DFT results

Task: estimate the PBEsol result for NbMoN₂ (P-3m1, No. 164) (at a pressure of 5 GPa).
Answer: density of states within about 0.2 eV of the Fermi level 0.384 states/eV per atom and mean Fermi velocity 6.242 10⁵ m/s